First-principles data

[r2SCAN meta-GGA] HfTeH₂ [R3m, #160]: hole effective mass (harmonic mean over directions) = 0.273 m_0
[SOGGA] Ga₂AlInSc₂N₆ [Pm, #6]: excess enthalpy over a mechanical mixture of Pm Sc₂InGa₃N₆ and Pm Sc₂InAl₃N₆ = 7.877 meV atom⁻¹